Calculated properties

RPBE//r²SCAN+rVV10 run on aluminum (100) surface, bare before adsorption, with 3.1 × 10¹⁴ I atoms/cm² adsorbed, reaction HI(g) → I(surface) + 1/2 H2(g), simulation cell with a 1.27 nm² cross-section parallel to the surface (remark: r2SCAN+rVV10 missed its lab check; a rebuilt layer, which a real surface needn't reach) finished: mean energy of reaction for building up this coverage from zero = -1.09 eV
PBEsol on r²SCAN geometries run on hexagonal molybdenum phosphide (P-6m2, hexagonal), substitutional La on the Mo site, element-rich limits at μi = μi(pure element) or where a vacancy formation energy reaches zero, other compounds neglected (remark: not checked against measurements) finished: solution energy of La under Mo-rich conditions, relative to bulk La = 2.86 eV, solution energy of La under P-rich conditions, relative to bulk La = 1.34 eV